First-principles data

LAK on r2SCAN geometries run on amorphous In-Ga-Zn-O (In:Ga:Zn = 5:1:6), O atom (bonded to 2 In and 1 Zn; 2.61 Å from the defect) at an O vacancy with one H 2.7 Å away (charge -1; as H on metal; the missing O was bonded to 1 In, 1 Ga and 1 Zn; the metals nearest to the vacant site are Ga at 1.6 Å, Zn at 1.7 Å, In at 2.3 Å, Zn at 3.2 Å and Zn at 3.7 Å) (remark: such values missed their lab check; a learned potential made the glass; it may ionize in a larger cell; metals trap two of the electrons, and in HSE06 such forms are almost never as stable as charge +1) finished: ¹⁷O quadrupolar coupling constant C_Q = 1.76 MHz
DFT-r2SCAN run on amorphous In-Ga-Zn oxide (In:Ga:Zn = 1:3:6), O atom (bonded to 2 Ga and 1 Zn; 3.75 Å from the defect) at interstitial H (charge -1; as a hydroxyl; nearest metals Zn at 2.4 Å, Zn at 2.4 Å, Ga at 2.6 Å, In at 2.7 Å and Ga at 3.0 Å) (remark: such values missed their lab check; a learned potential made the glass; metals trap two of the electrons, and in HSE06 such forms are almost never as stable as charge +1; includes a lasting rearrangement of the glass) finished: ¹⁷O quadrupolar coupling constant C_Q = 5.31 MHz, EFG asymmetry parameter η = 0.56
HSE06 on r2SCAN geometries run on amorphous In-Ga-Zn-O (In:Ga:Zn = 3:2:1), O atom (bonded to 2 In and 1 Ga; 2.89 Å from the defect) at an O vacancy holding one H (charge -1; as H on metal; the missing O was bonded to 2 In and 2 Ga; nearest metals Ga at 1.6 Å, In at 2.1 Å, Ga at 2.2 Å, In at 2.8 Å and Zn at 3.4 Å) (remark: such values missed their lab check; a learned potential made the glass; it may ionize in a larger cell; metals trap two of the electrons, and in HSE06 such forms are almost never as stable as charge +1) finished: ¹⁷O quadrupolar coupling constant C_Q = 4.80 MHz
LAK on r2SCAN geometries run on amorphous indium-gallium oxide (1:2 In:Ga), O atom (bonded to 2 In and 1 Ga; 3.26 Å from the defect) at an O vacancy holding one H (charge +1; as H on metal; the missing O was bonded to 1 In and 2 Ga; nearest metals Ga at 1.9 Å, In at 2.3 Å, Ga at 2.5 Å, Ga at 2.8 Å and Ga at 3.5 Å) (remark: such values missed their lab check; a learned potential made the glass; the sign means little, as η is near 1) finished: ¹⁷O quadrupolar coupling constant C_Q = 3.70 MHz
LAK on r2SCAN geometries run on amorphous In-Ga-Zn-O (In:Ga:Zn = 5:1:3), O atom (bonded to 2 Ga and 2 Zn; 3.86 Å from the defect) at interstitial H (charge +1; as a hydroxyl; nearest metals Zn at 2.3 Å, Zn at 2.4 Å, Zn at 2.6 Å, In at 2.8 Å and Zn at 3.0 Å) (remark: such values missed their lab check; a learned potential made the glass) finished: ¹⁷O quadrupolar coupling constant C_Q = 1.47 MHz
DFT-r2SCAN run on amorphous indium-zinc oxide (1:5 In:Zn), O atom (bonded to 2 In and 2 Zn at 1.98 to 2.40 Å), defect-free, quenched sample 6 (remark: such values missed their lab check; a learned potential made the glass) finished: ¹⁷O quadrupolar coupling constant C_Q = 2.83 MHz, EFG asymmetry parameter η = 0.53
HSE06 on r2SCAN geometries run on amorphous In-Ga-Zn oxide (In:Ga:Zn = 2:3:1), O atom (bonded to 1 In, 2 Ga and 1 Zn at 1.99 to 2.18 Å), defect-free, quenched sample 7 (remark: such values missed their lab check; a learned potential made the glass) finished: ¹⁷O quadrupolar coupling constant C_Q = 3.64 MHz
HSE06 on r2SCAN geometries run on amorphous In-Ga-Zn-O (In:Ga:Zn = 1:2:1), O atom (bonded to 1 In, 2 Ga and 1 Zn; 3.78 Å from the defect) at an O vacancy (charge 0; the missing O was bonded to 1 In, 1 Ga and 1 Zn; nearest metals Ga at 1.7 Å, In at 1.8 Å, Zn at 1.9 Å, Ga at 3.7 Å and In at 4.0 Å) (remark: such values missed their lab check; a learned potential made the glass) finished: ¹⁷O quadrupolar coupling constant C_Q = 4.06 MHz
LAK on r2SCAN geometries run on amorphous In-Zn oxide (In:Zn = 1:3), O atom (bonded to 1 In and 3 Zn; 3.58 Å from the defect) at interstitial H (charge -1; as a hydroxyl; nearest metals Zn at 2.5 Å, In at 2.5 Å, Zn at 2.6 Å, In at 2.7 Å and Zn at 2.7 Å) (remark: such values missed their lab check; a learned potential made the glass; it may ionize in a larger cell; metals trap two of the electrons, and in HSE06 such forms are almost never as stable as charge +1) finished: ¹⁷O quadrupolar coupling constant C_Q = -1.92 MHz
DFT-r2SCAN run on amorphous indium-zinc oxide (5:1 In:Zn), O atom (bonded to 4 In at 2.12 to 2.35 Å), defect-free, quenched sample 7 (remark: such values missed their lab check; a learned potential made the glass) finished: ¹⁷O quadrupolar coupling constant C_Q = 1.99 MHz, EFG asymmetry parameter η = 0.78
LAK on r2SCAN geometries run on amorphous In-Ga-Zn-O (In:Ga:Zn = 4:1:1), O atom (bonded to 4 In; 3.85 Å from the defect) at interstitial H (charge -1; as H on metal; nearest metals Ga at 1.6 Å, In at 2.8 Å, In at 3.1 Å, In at 3.3 Å and Ga at 3.3 Å) (remark: such values missed their lab check; a learned potential made the glass; usually not the lowest form at this charge) finished: ¹⁷O quadrupolar coupling constant C_Q = 1.82 MHz
HSE06 on r2SCAN geometries run on amorphous Ga-Zn oxide (Ga:Zn = 2:1), O atom (bonded to 2 Ga and 1 Zn; 3.51 Å from the defect) at interstitial H (charge +1; as a hydroxyl; nearest metals Zn at 2.3 Å, Ga at 2.4 Å, Ga at 2.9 Å, Zn at 3.0 Å and Ga at 3.1 Å) (remark: such values missed their lab check; a learned potential made the glass; includes a lasting rearrangement of the glass) finished: ¹⁷O quadrupolar coupling constant C_Q = 5.56 MHz
HSE06 on r2SCAN geometries run on amorphous Ga-Zn oxide (Ga:Zn = 1:5), O atom (bonded to 4 Zn; 2.99 Å from the defect) at interstitial H (charge +1; as a hydroxyl; nearest metals Zn at 2.5 Å, Zn at 2.5 Å, Zn at 2.6 Å, Zn at 2.8 Å and Zn at 2.9 Å) (remark: such values missed their lab check; a learned potential made the glass; includes a lasting rearrangement of the glass) finished: ¹⁷O quadrupolar coupling constant C_Q = 2.06 MHz
DFT-r2SCAN run on amorphous In-Ga-Zn oxide (In:Ga:Zn = 2:1:1), O atom (bonded to 2 In, 1 Ga and 1 Zn; 2.70 Å from the defect) at an O vacancy (charge +2; the missing O was bonded to 2 Ga and 1 Zn; nearest metals Ga at 1.8 Å, Zn at 1.9 Å, Ga at 2.7 Å, Ga at 2.7 Å and Ga at 3.4 Å) (remark: such values missed their lab check; a learned potential made the glass) finished: ¹⁷O quadrupolar coupling constant C_Q = 3.06 MHz, EFG asymmetry parameter η = 0.69
HSE06 on r2SCAN geometries run on amorphous In-Ga-Zn-O (In:Ga:Zn = 10:1:1), O atom (bonded to 3 In and 1 Ga; 2.74 Å from the defect) at an O vacancy holding two H (charge +2; as one H on metal and a hydroxyl; the missing O was bonded to 2 Ga and 1 Zn; nearest metals Ga at 1.8 Å, Zn at 1.9 Å, Ga at 2.8 Å, Ga at 3.2 Å and In at 3.5 Å) (remark: such values missed their lab check; a learned potential made the glass) finished: ¹⁷O quadrupolar coupling constant C_Q = -2.80 MHz
LAK on r2SCAN geometries run on amorphous In-Ga-Zn-O (In:Ga:Zn = 2:1:3), O atom (bonded to 2 In and 2 Zn; 3.10 Å from the defect) at interstitial H (charge -1; as a hydroxyl; nearest metals Zn at 2.5 Å, Ga at 2.7 Å, Zn at 2.7 Å, In at 2.9 Å and In at 2.9 Å) (remark: such values missed their lab check; a learned potential made the glass; it may ionize in a larger cell; metals trap two of the electrons, and in HSE06 such forms are almost never as stable as charge +1; includes a lasting rearrangement of the glass) finished: ¹⁷O quadrupolar coupling constant C_Q = -2.34 MHz
DFT-r2SCAN run on amorphous In2O3, O atom (bonded to 3 In; 3.91 Å from the defect) at interstitial H (charge -1; as a hydroxyl; nearest metals In at 2.6 Å, In at 2.7 Å, In at 2.8 Å, In at 3.5 Å and In at 3.6 Å) (remark: such values missed their lab check; a learned potential made the glass; the structure isn't a minimum in HSE06; it may ionize in a larger cell; metals trap two of the electrons, and in HSE06 such forms are almost never as stable as charge +1; includes a lasting rearrangement of the glass) finished: ¹⁷O quadrupolar coupling constant C_Q = 5.69 MHz, EFG asymmetry parameter η = 0.23
DFT-r2SCAN run on amorphous In-Ga-Zn-O (In:Ga:Zn = 1:4:1), O atom (bonded to 1 In, 1 Ga and 1 Zn; 3.86 Å from the defect) at interstitial H (charge -1; as a hydroxyl; nearest metals Ga at 2.5 Å, In at 2.7 Å, In at 2.8 Å, In at 3.2 Å and Ga at 3.2 Å) (remark: such values missed their lab check; a learned potential made the glass; metals trap two of the electrons, and in HSE06 such forms are almost never as stable as charge +1) finished: ¹⁷O quadrupolar coupling constant C_Q = 5.08 MHz, EFG asymmetry parameter η = 0.46
HSE06 on r2SCAN geometries run on amorphous In-Ga-Zn-O (In:Ga:Zn = 3:1:1), O atom (bonded to 2 In and 2 Zn at 1.95 to 2.22 Å), defect-free, quenched sample 7 (remark: such values missed their lab check; a learned potential made the glass; the sign means little, as η is near 1) finished: ¹⁷O quadrupolar coupling constant C_Q = -2.62 MHz
HSE06 on r2SCAN geometries run on amorphous Ga-Zn oxide (Ga:Zn = 5:1), O atom (bonded to 4 Ga at 1.89 to 2.04 Å), defect-free, quenched sample 8 (remark: such values missed their lab check; a learned potential made the glass) finished: ¹⁷O quadrupolar coupling constant C_Q = 1.67 MHz
DFT-r2SCAN run on amorphous In-Ga-Zn-O (In:Ga:Zn = 1:1:2), O atom (bonded to 2 In and 1 Zn; to 2 In and 2 Zn without the defect; 2.23 Å from the defect) at an O vacancy (charge +2; the missing O was bonded to 2 In and 1 Ga; nearest metals In at 2.3 Å, In at 2.3 Å, Ga at 3.2 Å, Ga at 3.3 Å and Ga at 3.3 Å) (remark: such values missed their lab check; a learned potential made the glass; includes a lasting rearrangement of the glass) finished: ¹⁷O quadrupolar coupling constant C_Q = 6.37 MHz, EFG asymmetry parameter η = 0.67
HSE06 on r2SCAN geometries run on amorphous indium-gallium oxide (1:1 In:Ga), O atom (bonded to 3 Ga; 3.01 Å from the defect) at an O vacancy (charge 0; the missing O was bonded to 1 In and 2 Ga; nearest metals Ga at 1.5 Å, In at 1.6 Å, Ga at 2.6 Å, Ga at 3.3 Å and In at 3.4 Å) (remark: such values missed their lab check; a learned potential made the glass) finished: ¹⁷O quadrupolar coupling constant C_Q = 6.50 MHz
HSE06 on r2SCAN geometries run on amorphous In-Ga-Zn-O (In:Ga:Zn = 2:1:2), O atom (bonded to 1 In, 1 Ga and 1 Zn; 3.41 Å from the defect) at an O vacancy with one H 2.2 Å away (charge -1; as H on metal; the missing O was bonded to 1 In and 3 Zn; the metals nearest to the vacant site are Zn at 1.5 Å, In at 1.9 Å, Zn at 2.4 Å, Zn at 2.5 Å and Zn at 3.7 Å) (remark: such values missed their lab check; a learned potential made the glass; metals trap two of the electrons, and in HSE06 such forms are almost never as stable as charge +1) finished: ¹⁷O quadrupolar coupling constant C_Q = 5.28 MHz
HSE06 on r2SCAN geometries run on amorphous indium-zinc oxide (1:1 In:Zn), O atom (bonded to 4 In; 2.95 Å from the defect) at interstitial H (charge -1; as H on metal; nearest metals In at 1.9 Å, Zn at 2.0 Å, In at 2.2 Å, In at 3.0 Å and In at 3.4 Å) (remark: such values missed their lab check; a learned potential made the glass; usually not the lowest form at this charge; includes a lasting rearrangement of the glass) finished: ¹⁷O quadrupolar coupling constant C_Q = 1.97 MHz